## 2H-SnS2 (#164), under biaxial strain of -4.5% in the (0001) plane, other dimensions fixed
PET-MAD-S 1.6+D3(BJ) (machine-learned potential) results
energy relative to the unstrained cell: 55.69 meV/atom
mean in-plane stress, positive in tension: -9.502 GPa